Crystal; Functional; Rigidity modulus [GPa]; Young's modulus E [GPa]
monoclinic Gd2MoO6; r2SCAN+U; 55; 143